Simulation summary

- V_Si near the interface of SiO<sub>2</sub> on the 4H polytype of SiC, (1-100) face, interface 1, 3.7 Å deep in SiC (4H polytype), site with C coordination number 4: r2SCAN meta-GGA (remark: one site in one model; the defect moves or rebonds away from this site; the same calculation in HSE06 missed its lab check) +2/+1 trap level above the valence band edge of 4H-SiC 0.82 eV, +1/0 trap level above the valence band edge of 4H-SiC 1.59 eV, 0/-1 trap level above the valence band edge of 4H-SiC 1.16 eV